First-principles data

The reaction O-H* + Si(OEt)4 → O-Si(OEt)3* + EtOH (first ligand exchange) on α-cristobalite SiO2(101) with 4.9 single Si-OH groups per nm² (surface cell area 1.63 nm²) was studied in RPBE//r2SCAN+rVV10 (remark: not checked against measurements), where its adsorption energy before reaction (negative if bound) equals 0.02 eV, its reaction energy (from the separated reactants to the separated products) equals -0.21 eV, its reaction energy (from the separated reactants to the separated products, at the best site found) equals -0.12 eV, its reaction energy (from the separated reactants to the adsorbed products, before desorption) equals -0.08 eV and its desorption energy of the gaseous product equals -0.13 eV.
The reaction SiHCl3(g) → SiHCl2* + Cl* (dissociative adsorption; SiHCl2 goes to the Ge atom and Cl to the Si atom) at the two atoms of one dimer (bare Si and bare Ge) on otherwise H-covered Si0.5Ge0.5(001)-2×1, strained to the lattice of Si (−2.0%) (2.36 nm² cell) was studied in HSE06-D3(BJ)//r2SCAN+rVV10 (remark: not checked against measurements; one random arrangement of the alloy), where its adsorption energy before reaction (negative if bound) equals -0.64 eV and its reaction energy (from the separated reactants to the product) equals -2.37 eV.